Simulation summary

Ca₄PbTe₅ (I4/mmm, No. 139) by GGA-PBEsol (remark: without LO-TO splitting) → highest zone-center phonon 186 cm⁻¹
Fe6AlGaSi4 (I4/mmm), -1.5% uniaxial strain along [001] by HSEsol → density of states within about 0.4 eV of the Fermi level 0.184 states/eV per atom, energy relative to the unstrained cell 3.237 meV/atom, uniaxial stress, positive in tension -6.889 GPa
In4P2AsSb (I-4) by HSE → calculated band gap 0.69 eV
MgZn₃Se₄ (P-43m, No. 215) by DFT-LDA → bulk modulus 64 GPa